Simulation summary

Formula; Space group; Functional; Remark; Bulk modulus [GPa]
PtIrMnV; Pmmm; PBEsol; doubtful; 258
ordered Zn0.5Hg0.5Se0.25Te0.75; P3m1; LDA; -; 52
AlCuSeS; Pm; PBEsol; -; 14
TiSiO4; I-4m2; rigid-ion Morse (force field); -; 224